Computed values

AuPt (P-6m2, No. 187)
functional: LDA
crystal density: 20.78 g/cm3
average nearest-neighbour interatomic distance: 2.758 Å
a-axis length: 2.758 Å
lattice parameter c: 4.757 Å
minimum distance from Au to any other atom: 2.758 Å

ZnCd₅Te₆ (P3m1, No. 156), biaxially strained by +2.25% in the (11-20) plane
functional: PET-OMAD-S (machine-learned potential)
energy difference ΔE with respect to the unstrained lattice: 6.997 meV/atom
average in-plane normal stress (+ tensile, − compressive): 1.479 GPa

Zr₂LaNaO₆ (Pmma, No. 51), Pmma chemical order, 33% hetero-pairs
functional: LDA
calculated bandgap: 3.58 eV

AlPSe₄ (I222, No. 23)
functional: r2SCAN
remark: doubtful: it includes the strain energy of another functional's geometry
ΔHf: -0.48 eV/atom